Computed values

Task: estimate the r2SCAN, quasi-harmonic to first order result for BiRhTb (No. 186).
Answer: r²SCAN orientation-averaged coefficient of linear thermal expansion at 300 K 13.4 ×10⁻⁶ K⁻¹, mean linear CTE (300–1000 K, r2SCAN) 13.8 ×10⁻⁶ K⁻¹, average Grüneisen parameter at 300 K (r2SCAN) 2.00 and (∂P/∂T)_V at 300 K (r2SCAN) 3.58 MPa/K